[mBEEF] (100) monoclinic Mg2PtAg3O6 surface in C2/m, 7.6 Å thick film: density of states within about 0.2 eV of the Fermi level = 0.400 states/eV per atom
[hybrid DFT (HSE06)] MoCo2Pt in I-4m2: density of states within about 0.2 eV of the Fermi level = 0.386 states/eV per atom, spin polarisation near the Fermi level = 15.95 %, largest spin moment on one atom = 2.126 μB
[r2SCAN+D3(BJ)] (11-20) rhombohedral CdZn3S4 surface in R3m, 9.6 Å thick film: surface energy = 0.6 J/m²
[r2SCAN+SOC] orthorhombic InGa3P4 in Amm2, N_P center (next to 4 Ga), 1 in every 16 substituted (remark: doubtful: it includes the strain energy of another functional's geometry): substitution energy = 1.8 eV
[r2SCAN+rVV10] (001) β-ZnMoO4 surface, 7.3 Å thick film: electron affinity = 5.3 eV
[r2SCAN+SOC] (11-20) hexagonal Hf4InC2Sb surface in P-6m2, 5.0 Å thick film: work function = 3.8 eV
[PET-MAD-S 1.6 (machine-learned potential)] tetragonal Ru3GeSi2 in P4/mmm: volume = 13 Å³ per atom
[hybrid DFT (HSE06)] (100) tetragonal Y2Rh2Au surface in P4/mbm, 7.1 Å thick film: work function = 3.1 eV